Computed values

formula & space group & method & lowest optical-branch frequency at the BZ center (negative for an imaginary mode) [cm⁻¹] \\
\hline
PdNiGeSi & Pmn2$_{1}$ & GGA-PBE & 93.97 \\